1. a-InGaZnO4, O atom (bonded to 1 In, 1 Ga and 2 Zn; 3.40 Å from the defect) at an O vacancy holding one H (charge +1; as H on metal; the missing O was bonded to 2 In and 2 Zn; nearest metals In at 2.0 Å, Zn at 2.2 Å, Zn at 2.2 Å, In at 2.6 Å and Zn at 3.2 Å): HSE06 on r²SCAN geometries (remark: such values missed their lab check; a learned potential made the glass) ¹⁷O quadrupolar coupling constant C_Q -3.18 MHz